Computed values

Calculations on tetragonal Br2HK [I4/mcm] with DFT (PBEsol) yield a formation energy from the elements of -1.15 eV atom⁻¹.
Experimentally, Si0.5Ge0.5 (alloy, amorphous) has an optical gap of 1.45 eV (film, hydrogenated a-Si,Ge:H, about 50 at.% Ge, glow discharge, Tauc plot). Calculations on orthorhombic ordered Si0.5Ge0.5 [Imm2] with SCAN yield a computed widest gap in the density of states around EF of 0.672 eV and a computed energy of the lowest unoccupied state relative to the highest occupied state of 0.672 eV.
Calculations on monoclinic TaNbO5 (tantalum niobium oxide) [C2] with hybrid DFT (HSE06) yield a computed widest gap in the density of states around EF of 4.289 eV and a computed energy of the lowest unoccupied state relative to the highest occupied state of 4.289 eV.
With DFT (r2SCAN), we obtain for the (100) face of tetragonal Rb3Mn2Br7 (rubidium manganese bromide) [I4/mmm] (7.9 Å thin film) (remark: not the ground state) a surface energy σ of 0.18 J m⁻².
Calculations on tetragonal Ag10Au2AlSn3 intermetallic [P4mm] (intermediate defect pair) with WC (remark: doubtful) yield a DOS near EF (about ±0.4 eV) of 0.283 states/eV per atom.
With r2SCAN+rVV10, we obtain for a sheet of CrSeI [Pmmn] (1 layer) a total magnetic moment per atom of 1.00 μ_B/atom.
Calculations on selenium at the sulfur position (site 1 of 2) in rhombohedral HS2Ta [R3m] (1 in every 14 substituted) with r2SCAN+D3(BJ) yield a substitution energy E_sub of 0.40 eV.
Calculations on a (110)-oriented slab of BaPdTe (barium palladium telluride) (film thickness ~11 Å, plane indexed on the ordered lattice, Ca replacing the outermost Ba atoms) with DFT (PBEsol) yield a computed minimum direct band gap of 0.637 eV.